Calculated properties

Q: What does PBEsol on HSE06 geometries give for an Au-for-Si substitution (Au$_{\mathrm{Si}}$) in 3C-SiC (3C polytype, charge -2, spin 1/2, about Cs symmetry, nucleus: Si with 4 C at 1.84 to 1.91 Å, 1.84 Å from the atom with the most spin, mean of 2 alike)?
A: The spin density integrated over the atom's Voronoi cell is 0.014 electrons.

Task: estimate the DD-PBE0 on HSE06 geometries result for a W-for-Hf substitution (W$_{\mathrm{Hf}}$) in ferroelectric orthorhombic HfO$_{2}$ (charge -3, spin 1/2, about C1 symmetry, nucleus: Hf with 7 O at 2.06 to 2.20 Å, 3.48 Å from the atom with the most spin) (remark: the electron may be partly the host's own).
Answer: spin density integrated over the atom's Voronoi cell 0.003 electrons